First-principles data

## InGaZnO₄ (amorphous, quench rate = 3 K/ps), O atom (neighbours Zn at 1.89 Å (which has 4 O), In at 2.04 Å (6 O), In at 2.04 Å (5 O)), defect-free, quenched sample 1, 1 eV broadening, energy scale calibrated to ZnO's measured peak
r²SCAN with half a core hole results
remark: not checked against measurements; a learned potential made the glass
oxygen K-edge photoabsorption cross section at peak 1 of 3: 0.88 Mb
O K-edge XAS peak cross-section (peak 2 of 3): 1.00 Mb
O K-edge absorption cross section at the 3rd of 3 peaks: 0.96 Mb

## non-crystalline In–Ga–Zn oxide with [In]:[Ga]:[Zn] = 3:1:1, O atom (neighbours In at 2.05 Å (which has 5 O), In at 2.25 Å (5 O), In at 2.27 Å (5 O), In at 2.32 Å (6 O)), defect-free, quenched sample 1, 1 eV broadening, energy scale calibrated to ZnO's measured peak
LAK with a full core hole on r²SCAN geometries results
remark: not checked against measurements; a learned potential made the glass
oxygen K-edge photoabsorption cross section at peak 1 of 3: 1.12 Mb
O K-edge XAS peak cross-section (peak 2 of 3): 0.82 Mb
O K-edge absorption cross section at the 3rd of 3 peaks: 0.41 Mb

## non-crystalline In–Ga–Zn oxide with [In]:[Ga]:[Zn] = 2:1:1, O atom (neighbours Ga at 1.90 Å (which has 6 O), Zn at 2.02 Å (4 O), In at 2.12 Å (5 O), In at 2.29 Å (6 O)), defect-free, quenched sample 3, 1 eV broadening, energy scale calibrated to ZnO's measured peak
r²SCAN with a full core hole results
remark: not checked against measurements; a learned potential made the glass
oxygen K-edge photoabsorption cross section at peak 1 of 2: 1.19 Mb
O K-edge XAS peak cross-section (peak 2 of 2): 0.75 Mb

## non-crystalline In–Ga–Zn oxide with [In]:[Ga]:[Zn] = 5:1:6, O atom (neighbours Ga at 1.91 Å (which has 3 O), Zn at 1.96 Å (4 O), Zn at 2.02 Å (4 O), Zn at 2.05 Å (4 O); 2.48 Å from the defect) at an O vacancy (charge 0; the missing O was bonded to 1 In, 1 Ga and 2 Zn; nearest metals Ga at 1.5 Å, In at 2.0 Å, Zn at 2.1 Å, Zn at 2.8 Å and Zn at 2.9 Å), 1 eV broadening, energy scale calibrated to ZnO's measured peak
r²SCAN with a full core hole results
remark: not checked against measurements; a learned potential made the glass
oxygen K-edge photoabsorption cross section at peak 1 of 2: 1.14 Mb
O K-edge XAS peak cross-section (peak 2 of 2): 0.39 Mb